First-principles data

| Compound | Symmetry | Theory | Shear modulus [GPa] | Young's modulus of elasticity [GPa] |
|---|---|---|---|---|
| Ti47WIn16 intermetallic | Cm, monoclinic | r2SCAN | 44 | 116 |
| PdTi15S32 (palladium titanium sulfide) | R3m, rhombohedral | r2SCAN | 32 | 79 |
| La5V3O7S6 | Pmmn, orthorhombic | r2SCAN | 60 | 153 |
| BiSc6S4 | Cmcm | r2SCAN | 43 | 112 |
| YMoO3 (yttrium molybdenum oxide) | R-3, rhombohedral | r2SCAN+U | 56 | 151 |
| Ti4SiN3 | P6_3/mmc, hexagonal | r2SCAN | 151 | 371 |
| Ag2SnTe2S | Cc, monoclinic | r2SCAN | 12 | 34 |
| Bi2TiO5 (bismuth titanium oxide) | Cmc2_1, orthorhombic | r2SCAN+rVV10 | 42 | 99 |